DFT results

3C-SiC, C-site Cu (CuC), charge +2, 1 unpaired electron; HSE06 (partly with r2SCAN force constants) + T-matrix (remark: not checked against measurements; the defect's scattering is probably a little low; a charged defect's resonance can depend on the cell's size; leaves out scattering by the defect's spin or reorientation; rough, as its electronic state depends on the k-points); lowest resonant phonon-scattering frequency (sharp or broad, from the scattering phase shifts) 2.5 THz
rhombohedral GaInZnO$_4$ in R3m, no. 160, In-site Co (CoIn), ordered model, neutral; HSE06 (partly with r2SCAN force constants) + T-matrix (remark: not checked against measurements; the real, disordered material conducts heat much less well); lowest resonant phonon-scattering frequency (sharp or broad, from the scattering phase shifts) 4.2 THz
wurtzite GaN in P6$_3$mc, no. 186, Ga-site As (AsGa), neutral; PBEsol (partly with r2SCAN force constants) + T-matrix (remark: not checked against measurements); lowest resonant phonon-scattering frequency (sharp or broad, from the scattering phase shifts) 3.3 THz
bixbyite In$_2$O$_3$, In-site W (WIn), C2-symmetric In site, charge +3; r2SCAN + T-matrix (remark: not checked against measurements; the defect's scattering is probably a little low; a charged defect's resonance can depend on the cell's size); lowest resonant phonon-scattering frequency (sharp or broad, from the scattering phase shifts) 2.9 THz
zinc-blende GeSi, Si-site Ru (RuSi), ordered model, neutral; PBEsol (partly with r2SCAN force constants) + T-matrix (remark: not checked against measurements; from a small supercell, whose images affect the defect strongly; the real, disordered material conducts heat much less well); lowest resonant phonon-scattering frequency (sharp or broad, from the scattering phase shifts) 2.0 THz
wurtzite AlN in P63mc, C on Al's site, charge -1, C relaxed off the site; HSE06 (partly with r2SCAN force constants) + T-matrix (remark: not checked against measurements; the defect's scattering is probably a little low; a charged defect's resonance can depend on the cell's size); lowest resonant phonon-scattering frequency (sharp or broad, from the scattering phase shifts) 6.5 THz
zinc-blende BP, Ni interstitial ($\mathrm{Ni_{i}}$), charge +1, 1 unpaired electron; r2SCAN + T-matrix (remark: not checked against measurements; leaves out scattering by the defect's spin or reorientation; sensitive to a small gap between the defect's levels); lowest resonant phonon-scattering frequency (sharp or broad, from the scattering phase shifts) 3.2 THz
MgO in Fm-3m, interstitial F, charge -1; PBEsol (partly with r2SCAN force constants) + T-matrix (remark: not checked against measurements; the defect's scattering is probably a little low; a charged defect's resonance can depend on the cell's size); lowest resonant phonon-scattering frequency (sharp or broad, from the scattering phase shifts) 2.5 THz
zinc-blende BN, N vacancy, charge +3; r2SCAN + T-matrix (remark: not checked against measurements; the defect's scattering is probably a little low; a charged defect's resonance can depend on the cell's size; a lower structure may have been missed; this charge state may not be the stable one); lowest resonant phonon-scattering frequency (sharp or broad, from the scattering phase shifts) 19 THz
alpha-Ga$_2$O$_3$ in R$\bar{3}$c, no. 167, Li interstitial ($\mathrm{Li_{i}}$), charge +1; PBEsol (partly with r2SCAN force constants) + T-matrix (remark: not checked against measurements; the defect's scattering is probably a little low; a charged defect's resonance can depend on the cell's size); lowest resonant phonon-scattering frequency (sharp or broad, from the scattering phase shifts) 8.0 THz
diamond-cubic Ge in Fd$\bar{3}$m, no. 227, Co interstitial ($\mathrm{Co_{i}}$), charge +1, 2 unpaired electrons; r2SCAN + T-matrix (remark: not checked against measurements; leaves out scattering by the defect's spin or reorientation); lowest resonant phonon-scattering frequency (sharp or broad, from the scattering phase shifts) 3.4 THz
zinc-blende GaAs in F-43m, H on As's site, charge -2, H relaxed off the site, like an interstitial beside a vacancy; HSE06 (partly with r2SCAN force constants) + T-matrix (remark: not checked against measurements; the defect's scattering is probably a little low; a charged defect's resonance can depend on the cell's size; from a small supercell, whose images affect the defect strongly; rough, as an atom is too loosely held to be harmonic); lowest resonant phonon-scattering frequency (sharp or broad, from the scattering phase shifts) 0.60 THz